formula, system, method, remark, result
amorphous In-Ga-Zn-O (In:Ga:Zn = 1:1:4), "Ga atom (neighbours O at 1.84, 1.84 and 1.84 Å; H at 1.65 Å; nearest metal Zn at 3.09 Å; 1.65 Å from the defect) at an O vacancy holding one H (charge -1; as H on metal; the missing O was bonded to 2 Ga and 1 Zn; nearest metals Ga at 1.8 Å, Zn at 1.9 Å, Ga at 2.7 Å, Ga at 3.1 Å and Ga at 3.4 Å)", HSE06 ΔSCF on r2SCAN geometries, "not checked against measurements; a learned potential made the glass; it may ionize in a larger cell; metals trap two of the electrons, and in HSE06 such forms are almost never as stable as charge +1; without the cell's charged background, about 0.2 eV higher per unit of positive charge", core-level Ga 2p binding-energy shift (relative to its element's mean in the defect-free film) -0.13 eV
amorphous HfO2 on amorphous In3GaZn2O8, Ga atom (bonded to 4 O at 1.84 to 1.88 Å; 6.5 Å into the amorphous In3GaZn2O8 from the interface) in a stack, HSE06 ΔSCF, atoms' shifts narrowly missed their lab check; one small model of the interface, core-level Ga 2p binding-energy shift (relative to the mean line inside the amorphous In3GaZn2O8) 0.02 eV
amorphous In-Ga-Zn-O (In:Ga:Zn = 2:2:1), "Ga atom (neighbours O at 1.79, 1.82, 1.83 and 1.92 Å; nearest metal Zn at 2.89 Å), no defects, quench #2", LAK ΔSCF on r2SCAN geometries, not checked against measurements; a learned potential made the glass, core-level Ga 2p binding-energy shift (relative to its element's mean in the defect-free film) -0.14 eV
amorphous In-Ga-Zn-O (In:Ga:Zn = 5:1:3), "Ga atom (neighbours O at 1.80, 1.88, 1.88 and 1.92 Å; nearest metal In at 2.91 Å), no defects, quench #1", r2SCAN ΔSCF, not checked against measurements; a learned potential made the glass, core-level Ga 2p binding-energy shift (relative to its element's mean in the defect-free film) 0.17 eV
amorphous In-Ga-Zn-O (In:Ga:Zn = 1:3:6), "Ga atom (with a share of the trapped electrons; neighbours O at 1.84, 1.85 and 2.02 Å; nearest metal Ga at 2.51 Å; 1.67 Å from the defect) at an O vacancy (charge 0; the missing O was bonded to 1 In, 2 Ga and 1 Zn; nearest metals Ga at 1.7 Å, Ga at 1.7 Å, Zn at 1.8 Å, In at 2.7 Å and Ga at 3.2 Å)", HSE06 ΔSCF on r2SCAN geometries, not checked against measurements; a learned potential made the glass, core-level Ga 2p binding-energy shift (relative to its element's mean in the defect-free film) 0.22 eV
monoclinic gallium sesquioxide, "O-site vacancy (V_O), charge 0, on the O site with 3 Ga at 1.84 to 1.94 Å, atom: Ga with 5 O at 1.90 to 2.03 Å, 2.1 Å from the defect", HSE06 ΔSCF on r2SCAN geometries, "such values missed their lab check, which had only other elements", core-level Ga 2p binding-energy shift (relative to the same site in the perfect crystal) 0.33 eV; core-level Ga 2p binding-energy shift (relative to the mean over Ga's sites in the perfect crystal) 0.29 eV
amorphous In-Ga-O with In:Ga = 1:5, "Ga atom (neighbours O at 1.82, 1.87, 1.90 and 1.92 Å; nearest metal Ga at 2.80 Å; 2.12 Å from the defect) at an O vacancy (charge +2; the missing O was bonded to 3 Ga; nearest metals Ga at 1.7 Å, Ga at 2.1 Å, Ga at 2.2 Å, Ga at 2.4 Å and Ga at 3.2 Å)", LAK ΔSCF on r2SCAN geometries, "not checked against measurements; a learned potential made the glass; without the cell's charged background, about 0.2 eV higher per unit of positive charge", core-level Ga 2p binding-energy shift (relative to its element's mean in the defect-free film) 0.85 eV
amorphous InGaZnO4 generated with a cooling rate of 270 K/ps, "Ga atom (with a share of the trapped electrons; neighbours O at 1.92, 1.93, 1.93 and 1.98 Å; nearest metal Ga at 2.78 Å; 1.87 Å from the defect) at an O vacancy (charge 0; the missing O was bonded to 1 In, 1 Ga and 2 Zn; nearest metals Zn at 1.8 Å, Ga at 1.9 Å, In at 2.0 Å, Zn at 2.5 Å and Zn at 3.7 Å)", LAK ΔSCF on r2SCAN geometries, not checked against measurements; a learned potential made the glass, core-level Ga 2p binding-energy shift (relative to its element's mean in the defect-free film) -0.38 eV